Simulation summary

Nb3CrAl2B2 (niobium chromium aluminum boride) in P3m1, same cell size and shape as Nb3CrAl2C2 by PET-OMat-S (machine-learned potential) => bulk modulus 176 GPa
Al3As3InN in Pmm2 by MACE-MPA-0 (machine-learned potential) => bulk modulus 84 GPa
SrSe2 (strontium selenide) in C2/c by DFT (r2SCAN) => bulk modulus 38 GPa
intermetallic Ba2GaBi2 in Cmc2_1 by PET-MAD-S 1.6 (machine-learned potential) => bulk modulus 26 GPa
intermetallic Mo3Cd in Pm-3n by DFT-PBEsol => bulk modulus 229 GPa
cupric oxide (CuO) in Fm-3m by DFT (r2SCAN) => bulk modulus 205 GPa
CdSn4Te5 in I4/mmm by PET-MAD-S 1.6 (machine-learned potential) => bulk modulus 39 GPa
intermetallic TiPtPb in F-43m by DFT (LDA) => bulk modulus 147 GPa
Ti3NbSiC2 in Cmcm by PET-MAD-S 1.6 (machine-learned potential) => bulk modulus 186 GPa
intermetallic Mo3Ir2Ni in P-6m2 by DFT (r2SCAN) => bulk modulus 295 GPa
intermetallic MoCo7 in P-6m2 by DFT-PBEsol => bulk modulus 260 GPa
GeSi11 in P31m by GFN1-xTB (tight binding) => bulk modulus 82 GPa
Co3Zn2B2 (cobalt zinc boride) in Cmmm by DFT-PBEsol => bulk modulus 186 GPa
TaRuAgO6 (tantalum ruthenium silver oxide) in P312 by MACE-MPA-0 (machine-learned potential) => bulk modulus 68 GPa
Cr3GaC2 (chromium gallium carbide) in P6_3/mmc by PET-OMat-S (machine-learned potential) => bulk modulus 180 GPa
BaFePdP2 (barium iron palladium phosphide) in F222, same cell size and shape as BaFeNiP2 by DFT-PBEsol (remark: doubtful: the cells may be in different spin or electronic states, so their differences needn't come from the stated change) => bulk modulus 116 GPa
BaPd4O8 (barium palladium oxide) in R-3m by SevenNet-l3i5 (machine-learned potential) => bulk modulus 69 GPa
intermetallic CoPt4Cu3 in I4/mmm by DFT (r2SCAN) => bulk modulus 216 GPa
intermetallic BaPdZn3 in Pm-3m by MACE-MPA-0 (machine-learned potential) => bulk modulus 49 GPa
Ge5SiSn6 in P3m1 by SevenNet-l3i5 (machine-learned potential) => bulk modulus 47 GPa
Cs2PtAs2 in Cmcm by DFT (r2SCAN) => bulk modulus 19 GPa
ScTiRu in P-62m by PET-OMat-S (machine-learned potential) => bulk modulus 120 GPa
intermetallic TaPd3 in Pmmn, same cell size and shape as TaNi3 by DFT (r2SCAN) => bulk modulus 641 GPa
Au2Ba2LuTe6Y in C2/m by PET-OMat-S (machine-learned potential) => bulk modulus 34 GPa